Simulation summary

With r²SCAN+rVV10, we obtain for Ta3NbP4 in C2 (remark: doubtful: it includes the strain energy of another functional's geometry) an energy of mixing ΔE_mix (reference states: NbP and TaP, both in space group I41md) of -1.637 meV atom⁻¹.

Calculations on NbP2Ta in No. 7 with DFT-PBE yield an energy of mixing ΔE_mix (reference states: NbP and TaP, both in space group I41md) of -0.500 meV atom⁻¹.